Simulation summary

With DD-r2SCAN, we obtain for the Mo<sub>In</sub> defect in bixbyite indium sesquioxide (Ia-3) (on the In site with 6 O neighbours at a mean 2.19 Å, net spin 0 μB at charge +3 and 1 μB at charge +2) (remark: such values missed their lab check) a vertical emission energy if radiative (electron capture at charge +3) of 0.64 eV and a vertical photoionization energy (electron release from charge +2) of 2.52 eV.

Calculations on a Zn atom (bonded to 4 O; 3.62 Å from the defect) at interstitial H (charge +1; as a hydroxyl; nearest metals Ga at 2.4 Å, Zn at 2.4 Å, Ga at 2.6 Å, In at 2.9 Å and Ga at 3.1 Å) in amorphous In-Ga-Zn oxide (In:Ga:Zn = 1:3:6) with r2SCAN meta-GGA (remark: not checked against measurements; a learned potential made the glass; without the cell's charged background, about 0.2 eV higher per unit of positive charge; with the core hole its sign may differ) yield an initial-state Zn 1s binding-energy shift (relative to its element's mean in the defect-free film) of -0.01 eV and an initial-state Zn 1s binding-energy shift (relative to the same atom without the defect) of 0.08 eV.

With HSE06 on r2SCAN geometries, we obtain for a Ga atom (neighbours O at 1.84, 1.92, 1.98 and 2.12 Å; nearest metal Zn at 2.67 Å; 1.59 Å from the defect) at an O vacancy (charge +1; the missing O was bonded to 1 Ga and 2 Zn; nearest metals Ga at 1.6 Å, Zn at 1.6 Å, Zn at 2.5 Å, Ga at 3.3 Å and Ga at 3.3 Å) in Ga-Zn-O in the amorphous phase (Ga:Zn at. ratio 1:1) (remark: a learned potential made the glass; this form is never the stable one in HSE06) a net s spin on the atom (in its PAW sphere) of 0.071 electrons, a net p spin on the atom (in its PAW sphere) of 0.069 electrons and a net d spin on the atom (in its PAW sphere) of 0.015 electrons.

Calculations on N_O in amorphous In-Zn oxide (In:Zn = 1:1) (at an O site originally bonded to Zn at 1.93 Å, Zn at 1.95 Å, In at 2.05 Å, Zn at 2.18 Å, Fermi level at the conduction band minimum, against ½N2 and ½O2) with HSE06 (relaxed in HSE06) (remark: a learned potential made the glass; not checked against measurements, and a related check on crystals missed; one site in one model) yield a formation energy (charge +1) of 5.18 eV, a formation energy (charge 0) of 4.82 eV and a formation energy (charge -1) of 4.31 eV.

With r2SCAN meta-GGA, we obtain for BN (F-43m) (in tension along [110], other stresses relaxed) (remark: past the first instability in r2SCAN) a stiffness of the softest long-wavelength acoustic wave (at 15% tensile strain) of -19.3 GPa and a stiffness of the softest long-wavelength acoustic wave (at 17.5% tensile strain) of -365.7 GPa.

Calculations on the gas-phase dissociation Si(NEt2)⁺ → Si⁺ + NEt2 with ωB97M-V//ωB97X-D3(BJ) (remark: not checked against measurements) yield a dissociation energy at 0 K of 5.89 eV.

With detailed balance with unit sticking on r2SCAN+rVV10//rev-vdW-DF2, we obtain for SiCl<sub>3</sub>N(CH<sub>3</sub>)<sub>2</sub>(ads) on the mixed Si–Ti termination of C54-TiSi<sub>2</sub>(131) (unit cell edges a < b < c) (remark: the same calculation in rev-vdW-DF2 missed its lab check on binding energies) a log10 of the desorption rate constant in s⁻¹ (200 °C) of 5.7, a log10 of the desorption rate constant in s⁻¹ (300 °C) of 7.9 and a log10 of the desorption rate constant in s⁻¹ (400 °C) of 9.4.

With HSE06-D3(BJ)//r2SCAN+rVV10, we obtain for the etch step (*O)2Si(CH3)2 + HF(g) + HF(g) → (*O)SiF(CH3)2 + *OH + HF(g) (HF breaking the Si-O back bond, with a second HF as the proton's relay) on non-crystalline SiO<sub>2</sub> carrying 4.1 Si-CH<sub>3</sub> moieties per nm² (at the Si that starts bonded to O at 1.64, O at 1.65, C at 1.84 and C at 1.85 Å, whose 1.65 Å bond breaks, 1.45 nm² cell) (remark: not checked against measurements; may include the release of crowding strain; one patch of a glass that a learned potential made; one site of one small amorphous model) a reaction energy (from the separated reactants to the separated products) of -0.62 eV and a reaction energy (from the separated reactants to the adsorbed products, before desorption) of -0.78 eV.

With r2SCAN-D4//ωB97X-D3(BJ), we obtain for the NbI<sub>3</sub> + I⁺ + 2e⁻ channel in the electron ionization of gas-phase NbI<sub>4</sub> (remark: not checked against measurements; includes a large, rough spin-orbit shift) a thermochemical threshold energy at 0 K of 13.28 eV.

With transition-state theory on ωB97M-V//PBE0-D3(BJ), we obtain for the gas-phase reaction Zr(nPr)Cl3 → ZrHCl3 + propene (remark: not checked against measurements; the saddle lies below the separated products) a log10 of the high-pressure rate constant in s⁻¹ (200 °C) of 0.8, a log10 of the high-pressure rate constant in s⁻¹ (300 °C) of 2.9 and a log10 of the high-pressure rate constant in s⁻¹ (400 °C) of 4.4.

With r2SCAN + transition-state theory, we obtain for interstitial H in a non-crystalline In-Ga-Zn mixed oxide (In:Ga:Zn = 2:3:1 by moles of metal) (174-atom sample no. 2) (remark: a learned potential made the glass; the activation energy is too high, to judge by measurements) a log10 of the defect's diffusivity in cm²/s (charge +1, at 100 °C) of -23.1, a log10 of the defect's diffusivity in cm²/s (charge +1, at 200 °C) of -18.4, a log10 of the defect's diffusivity in cm²/s (charge +1, at 300 °C) of -15.5 and a log10 of the defect's diffusivity in cm²/s (charge +1, at 400 °C) of -13.4.

With r2SCAN+rVV10, we obtain for a short-circuited MoN(0001)/GaN(0001)/MoN(0001) capacitor with a wurtzite film and N-terminated electrodes (8 cation planes thick, NiAs-type MoN strained to fit the film, abrupt single-domain model, planes counted from the interface that the polarization points away from) (remark: not checked against measurements; an electrode reconstructed) an out-of-plane polar cation-anion offset in cation plane 1 of 0.65 Å, an out-of-plane polar cation-anion offset in cation plane 2 of 0.67 Å, an out-of-plane polar cation-anion offset in cation plane 3 of 0.67 Å, an out-of-plane polar cation-anion offset in cation plane 4 of 0.67 Å, an out-of-plane polar cation-anion offset in cation plane 5 of 0.67 Å and an out-of-plane polar cation-anion offset in cation plane 6 of 0.67 Å.